compound & system & functional & remark & result \\
\hline
MoH$_2$F$_3$ + F⁺ + 2e⁻ channel in the electron ionization of gas-phase MoH$_2$F$_4$ & - & ωB97M-V//ωB97X-D3(BJ) & not checked against measurements & thermodynamic threshold energy at 0 K 20.99 eV \\
CF2O adsorbed on Cu(111) & - & r2SCAN+rVV10//rev-vdW-DF2 & the same calculation in rev-vdW-DF2 missed its lab check & E$_{ad}$ (negative = bound) -0.25 eV; ΔE$_{form}$ (ref. H$_2$O(g), CH$_4$(g), HF(g), H$_2$(g)) 2.75 eV \\
fluorinated wurtzite ZnO(10-10), with 11.9 F per nm² & ligand transfer F* + SOCl2 → Cl* + SOFCl, which hands Cl to a top Zn atom (originally bonded to 4 F and 1 O), 1.34 nm² cell & r2SCAN+rVV10 & the product has a lower form; the surface is metastable, as it has a lower form & ZPE(separated products) − ZPE(separated reactants) 0.03 eV \\
a free-standing (100) film of 6 cation layers cut from monoclinic (P21/c) HfO2 & with 2 × (O replaced by NH) on each face per 27 Å² cell & r2SCAN+rVV10 & the same calculation in HSE06 missed its lab check; sensitive to the arrangement of H; the k-mesh can miss a band edge & ionisation potential from the bulk valence band maximum averaged over the two faces 6.16 eV \\